Calculations on a surface Mo atom (bonded to 10 Mo, and to Cl of the adsorbate; level with the adsorbate-free surface's top heavy atom; one of 9 alike) beside reacted SnCl4 (split into Sn (on Mo) and 4 × Cl (on Mo)) on Mo(110) (clean surface) (0.89 nm⁻² coverage) with r2SCAN+rVV10 (remark: other products may be lower) yield a shortest bond length Mo-Mo of 2.63 Å, a longest bond length Mo-Mo of 3.18 Å and a bond length Mo-Cl (to the adsorbate) of 2.59 Å.